Calculated properties

r²SCAN+rVV10 gives LiLaBr₄ (I4₁/a, No. 88) an enthalpy of formation of -2.08 eV per atom.
r²SCAN+rVV10 gives BiCuHgS₃ (Pc, No. 7) a density of 6.88 g/cc, an E_compound − E_competing phases of 51 meV atom⁻¹ and a cohesive energy (E_coh) of 3.06 eV per atom.
r2SCAN predicts that rutile-type RhO₂ has a hyperbolic bandwidth of 0.00 eV, a C* of 14, a L* of 58, a colour coordinate a* of 0.00, a b* component in CIE L*a*b* color space of -14 and a lowest principal plasma energy of 2.93 eV.
derived from HSE06 and from r²SCAN's bands with HSE06's correction to the gap (with spin-orbit coupling) predicts that cinnabar HgTe (temperature: 300, carriers: electrons, doping: 19) has a calculated band gap in the presence of spin-orbit coupling of 0.91 eV. Experimentally, HgTe (F-43m) has a band gap of 0.0 eV (300 K).
r²SCAN, from the optical spectrum predicts that YSn₃Te₄ (Pm3̄m, No. 221) has a plasma frequency of the conduction electrons of 3.99 eV.
r2SCAN gives LiMgPO₄ (I4̄, No. 82) a static εr of 4.8. In the lab, LiMgPO4 (Pnma) shows a static permittivity of 6.4 (ceramic, microwave, sintered at 950 C for 2 h).
HSE06 gives Rb₂TiAs₂ (Ibam, No. 72) a calculated bandgap energy of 0.92 eV.
HSE06 gives KSi₂N₃ (Cmc2₁, No. 36) a calculated smallest direct gap of 5.49 eV, a density of 3.40 g/cc and an E_compound − E_competing phases of 32 meV atom⁻¹.
r2SCAN predicts that B2 FeSi has a total magnetic moment per atom of 0.00 μ_B/atom. As measured, FeSi (phase not stated) has a saturation moment per atom of 0.1 μB (5 K, disordered alloy, per Fe atom, magnetisation measurements).
r²SCAN+rVV10 gives NaAl₅Ge (P4/nmm, No. 129) an average volume per atom of 17.9 A^3/atom.
r2SCAN gives Heusler ScPt₂Al a total magnetic moment per atom of 0.00 μ_B/atom.
r²SCAN+rVV10 predicts that GeSiH (P-3m1) has an enthalpy of formation of 0.04 eV per atom.